First-principles data

* Ir3Zn5 (space group #65): r2SCAN meta-GGA calculated density 13.73 g cm⁻³, decomposition energy ΔEd (compound minus competing phases) 49 meV atom⁻¹, E_coh per atom 3.82 eV/atom, total density of states (TDOS) at EF 0.35 per eV per atom
* alpha'-strontium orthosilicate (space group #62): a fit to the RPA's screening (on r2SCAN's bands) screening wavenumber 1.43 Å⁻¹
* Nb3GaC (space group Cmcm): anisotropic Eliashberg theory in r2SCAN anisotropic Migdal–Eliashberg critical temperature Tc (r²SCAN, SOC-corrected where applicable) 2.1 K
* BaLa2O4 (space group Pnma): r2SCAN meta-GGA volume 17.9 Å³/atom